First-principles data

PET-OMAD-S (machine-learned potential) gives rhombohedral Ga₅N₂PSb₂ (space group R3m) a lowest optical phonon frequency at Γ (imaginary shown as negative) of 31.65 cm-1. r2SCAN+D3(BJ) gives CCl2F2 (space group Fdd2) (at 6 GPa) a longest F bond length in the first coordination shell of 1.334 Å and a ΔV/V of -23.73 %. PBEsol predicts that trigonal HgSeTeZn (space group P3m1) (+1.5% biaxial strain in the (001) plane) (remark: without LO-TO splitting) has a top zone-centre optical mode of 211 cm-1. PET-OMAD-S+D3(BJ) (machine-learned potential) predicts that rhombohedral Cl₃Ge (space group R3̄) (remark: without LO-TO splitting) has a top zone-centre optical mode of 421 cm-1. PET-OMat-S (machine-learned potential) predicts that orthorhombic C₂Fe₃Ni₃Zn₂ (space group Fmmm) has an atomic volume of 10.6 Å3/atom. HSE06 gives cubic AlNbNi (space group F4̄3m) a theoretical VBM–CBM gap of 0.00 eV. r²SCAN gives orthorhombic Ag₃In₂La (space group Cmmm) a mass per unit volume of 8.450 g/cm3, an average nearest-neighbor distance ⟨dNN⟩ of 2.923 Å, a unit-cell parameter a of 5.905 Å, a b-axis length of 9.813 Å, a cell parameter along the c axis of 4.695 Å and a ⟨d⟩ from the In site to its 8 NNs of 2.908 Å. r2SCAN+D3(BJ) predicts that Ag3SeF (space group R3) (remark: doubtful) has a mean clamped-ion dielectric constant of 7.585 and a directionally averaged long-wavelength refractive index of 2.754. GFN1-xTB (tight binding) gives B1 AsIn (+2% biaxial strain in the (001) plane) a lowest optical phonon frequency at Γ (imaginary shown as negative) of 177.3 cm-1. r²SCAN gives tetragonal PdTa (space group P4/nmm) (+1.6% uniaxial strain along [100]) an electronic DOS in a window of about ±0.2 eV centered on the Fermi energy of 0.520 states/eV per atom, a mean Fermi speed of 4.660 10⁵ m/s, an E(ε) − E(0) of 1.363 meV per atom and a uniaxial normal stress (compression negative) of 1.753 GPa. PBEsol gives tetragonal Cl₂Cs₂F₄S (space group I4/m) (remark: without LO-TO splitting) a top zone-centre optical mode of 485 cm-1. MACE-MPA-0 (machine-learned potential) predicts that tetragonal Mo₄Nb₃W (space group P4/mmm) has a bulk elastic modulus of 280 GPa.